DFT results

At the r2SCAN level, a substitutional copper impurity at the lanthanum site (Cu_La) in A-type lanthanum sesquioxide (overall spin moment 1 μB when the defect charge is -1, 0 μB when it is -2) (remark: it has rearranged away from the named sites) shows a ΔQ (-1/-2) of 7.38 amu^½ Å and a max. atomic displacement, -1/-2 of 1.12 angstrom.

At the HSE06 level, arsenic at a substitutional site neighboring hydrogen at an interstitial site (As_C–H_i) in diamond (carbon) (M_tot = 1 μ_B at q = +1, M_tot = 0 μ_B at q = 0, metastable state at q = 0) (remark: the pair isn't bound at some charges) shows a ΔQ (+1/0) of 0.49 amu^½ Å and a max. atomic displacement, +1/0 of 0.15 angstrom.

According to DD-r²SCAN, Si on Hf's site in HfSiO4 (I41/amd) (net spin 1 μB at charge -1 and 0 μB at charge -2) has a ΔQ (-1/-2) of 2.25 amu^½ Å and a max. atomic displacement, -1/-2 of 0.18 angstrom.

According to HSE06, a substitutional tungsten impurity at the hafnium site (W_Hf) in ferroelectric orthorhombic hafnium(IV) oxide (overall spin moment 3 μB when the defect charge is -1, 2 μB when it is -2) (remark: one charge is never the lowest (negative U)) has a ΔQ (-1/-2) of 5.02 amu^½ Å and a max. atomic displacement, -1/-2 of 0.36 angstrom.

According to DD-r²SCAN, a substitutional oxygen impurity at the nitrogen site neighboring a missing nitrogen atom (O_N–V_N) in β-trisilicon tetranitride (N sites: CN = 3 to Si, d_avg = 1.73 Å, and CN = 3 to Si, d_avg = 1.74 Å, M = 0 μB (q = 0), 1 μB (q = -1), metastable at q = 0) has a ΔQ (0/-1) of 2.94 amu^½ Å and a max. atomic displacement, 0/-1 of 0.46 angstrom.

At the HISS level, a substitutional magnesium impurity at the gallium site neighboring a substitutional zinc impurity at the gallium site (Mg_Ga–Zn_Ga) in alpha-gallium mononitride (overall spin moment 2 μB when the defect charge is 0, 1 μB when it is -1) shows a ΔQ (0/-1) of 2.14 amu^½ Å and a max. atomic displacement, 0/-1 of 0.19 angstrom.

According to HSE06, Ga on Hf's site near the interface of amorphous HfO2 on amorphous InGa3Zn2O8 (6.1 Å into the amorphous HfO2 from interface 1, at a site bonded to 7 O) (remark: one site in one model; includes a wider rearrangement of the stack; involves a charge at which the stack's own anions bond to each other; this method missed its lab check; includes rebonding) has a ΔQ (+1/-1) of 15.4 amu^½ Å.

According to HISS, platinum at an interstitial site (Pt_i) in corundum (aluminum(III) oxide) (M_tot = 0 μ_B at q = 0, M_tot = 1 μ_B at q = -1, metastable state at q = 0) (remark: one charge is never the lowest (negative U)) has a ΔQ (0/-1) of 7.74 amu^½ Å and a max. atomic displacement, 0/-1 of 0.65 angstrom.